Simulation summary

formula  space group  method  density [g/cm³]  energy above competing phases [meV/atom]  cohesive energy [eV/atom]  states at Fermi level [per eV per atom]  experiment
hexagonal dizirconium silicide  P-62m, hexagonal  r²SCAN  5.88  56  6.12  0.56  Zr2Si (I4/mcm): density 5.99 g/cm³
orthorhombic LaNb<sub>8</sub>O<sub>14</sub>  Pbam, orthorhombic  r²SCAN  6.51  14  6.92  0.16  -
tetragonal La<sub>2</sub>In<sub>3</sub>Sn<sub>3</sub>  P4mm, tetragonal  r²SCAN  7.38  2  3.70  0.52  -
tetragonal Ti<sub>3</sub>Tc<sub>2</sub>Cd  P4/mmm, tetragonal  r²SCAN  7.75  -29  5.03  0.68  -